formula & case & functional & remark & adsorption energy, negative when adsorption is favourable [eV] \\
\hline
SF$_{6}$ on the dehydroxylated, siloxane-bridged α-quartz SiO$_{2}$(0001) surface & molecularly adsorbed at 0.70 per nm² & rev-vdW-DF2//r2SCAN+rVV10 & not checked against measurements & -0.18 \\